DFT results

r²SCAN+U gives a (001) slab of tetragonal FeSr₂SbO₆ [No. 87] (FeSbO₄ termination above Sr₂O₂, from the bulk band edges) an electron affinity χ of 3.46 eV. HSE06 gives a (010) slab of triclinic VCaO₃ [No. 2] (O termination above Ca, from the bulk band edges) an electron affinity χ of 0.89 eV. HSE06 gives a (001) slab of triclinic VZn₂BiO₆ [No. 2] (O (out of VO₂) termination above VO (out of VO₂) and O, from the bulk band edges) an electron affinity χ of 4.40 eV. r2SCAN predicts that a (110) slab of beta-ZrBaF₆ (2 F termination above F, from the bulk band edges) has an electron affinity χ of 1.90 eV. r2SCAN gives a (310) slab of cubic Ge₃N₄ [No. 220] (Ge termination above 2 Ge, from the bulk band edges) an electron affinity χ of 3.37 eV. HSE06 gives the (011) surface of CuMnCrO4 [Imma] (ending in Cu over 3 O, from the bulk band edges) an electron affinity χ of 6.03 eV. r2SCAN predicts that a (010) slab of orthorhombic InMg₂SbN₄ [No. 31] (Mg₂N₂ termination above InSbN, from the bulk band edges) has an electron affinity χ of 3.74 eV. HSE06 gives a (001) slab of monoclinic Cd₂Ge₂AsP₃ [No. 5] (half a plane of As termination above Cd, from the bulk band edges) an electron affinity χ of 3.52 eV. HSE06 gives a (110) slab of cubic YOF [No. 216] (YOF termination above YOF, from the bulk band edges) an electron affinity χ of -0.92 eV. r²SCAN+U predicts that a (0001) slab of ilmenite-type MnNiO₃ (Ni termination above 3 O, from the bulk band edges) has an electron affinity χ of 3.51 eV. r²SCAN+rVV10 gives a (100) slab of orthorhombic ZnCdSe₂ [No. 31] (ZnCdSe2 termination above ZnCdSe2, from the bulk band edges) an electron affinity χ of 4.49 eV. HSE06 predicts that a (001) slab of orthorhombic LiVO₅P (half a plane of O termination above V, O, P, Li₂O₄, P, O, V and 4 O, from the bulk band edges) has an electron affinity χ of 3.43 eV. HSE06 gives a (100) slab of monoclinic K₃NpO₄(OH)₂·2H₂O [No. 14] (H termination above O and K, from the bulk band edges) an electron affinity χ of 1.56 eV. HSE06 gives a (010) slab of orthorhombic MoInO₄ [No. 65] (O termination above InMoO₂, from the bulk band edges) an electron affinity χ of 4.50 eV. r2SCAN predicts that the (31-3) surface of MgHgS2 [Cm] (ending in MgHgS2 over MgHgS2, from the bulk band edges) has an electron affinity χ of 4.61 eV. r2SCAN gives a (010) slab of monoclinic Fe₂Sr₂LiN₃ [No. 15] (2 Sr termination above N, from the bulk band edges) an electron affinity χ of 1.16 eV.